First-principles data

r2SCAN molecular dynamics run on F/Si(100)-(2×1) (two F per dimer, one on each atom), one impact of a neutral 25 eV Xe atom, incident along the normal, on a line that passes 1.31 Å from Si 2.5 Å below the top and 0.63 Å from Si 3.9 Å below the top, slab at 0 K, at the moment of the greatest force on the projectile (remark: one trajectory, not a mean) finished: force F exerted on the projectile = 10.6 eV/Å, projectile distance to the closest silicon atom = 2.29 Å, depth z of the projectile (z = 0 at the topmost host atom, z > 0 below) = 0.79 Å, E_k(projectile) = 11.91 eV
r2SCAN molecular dynamics run on clean TiN(100) surface, one impact of a neutral 25 eV O atom, incident along the normal, aimed at a point 0.1 Å from the highest Ti atom, on a line that passes 0.10 Å from Ti 0.2 Å below the top and 0.10 Å from N 2.2 Å below the top, slab at 0 K, at the moment of the greatest force on the projectile (remark: the pseudopotentials make the closest collision's repulsion too high; one trajectory, not a mean) finished: force F exerted on the projectile = 124.3 eV/Å, projectile distance to the closest titanium atom = 1.03 Å, depth z of the projectile (z = 0 at the topmost host atom, z > 0 below) = -0.88 Å, E_k(projectile) = 2.78 eV
r2SCAN molecular dynamics run on uncovered (-111) face of HfO2 in the monoclinic phase, one impact of a neutral 25 eV N atom, incident along the normal, aimed at a point 0.1 Å from the highest Hf atom, on a line that passes 1.69 Å from O at the top and 0.10 Å from Hf 0.9 Å below the top, slab at 0 K, at the moment of the greatest force on the projectile (remark: one trajectory, not a mean) finished: force F exerted on the projectile = 86.7 eV/Å, projectile distance to the closest hafnium atom = 1.21 Å, depth z of the projectile (z = 0 at the topmost host atom, z > 0 below) = -0.28 Å, E_k(projectile) = 0.34 eV
r2SCAN molecular dynamics run on Si0.5Ge0.5(100)-(2×1):H surface with one H bonded to each dimer atom, one impact of a neutral 25 eV Ar atom, incident along the normal, on a line that passes 0.67 Å from H 1.4 Å above the top and 1.18 Å from Ge at the top, slab at 0 K, at the moment of the greatest force on the projectile (remark: one trajectory, not a mean) finished: force F exerted on the projectile = 11.7 eV/Å, projectile distance to the closest germanium atom = 1.92 Å, depth z of the projectile (z = 0 at the topmost host atom, z > 0 below) = -0.77 Å, E_k(projectile) = 12.74 eV
r2SCAN molecular dynamics run on low-quartz SiO2(0001) with 9.7 geminal silanols per square nanometre, in which 9.7 OH per square nanometre have been exchanged for Cl, one impact of a neutral 50 eV Ar atom, incident along the normal, aimed at a point 0.1 Å from the highest Si atom, on a line that passes 1.31 Å from Cl 1.5 Å above the top and 0.10 Å from Si at the top, slab at 0 K, at the moment of the greatest force on the projectile (remark: one trajectory, not a mean) finished: force F exerted on the projectile = 39.6 eV/Å, projectile distance to the closest silicon atom = 1.58 Å, depth z of the projectile (z = 0 at the topmost host atom, z > 0 below) = -1.34 Å, E_k(projectile) = 16.49 eV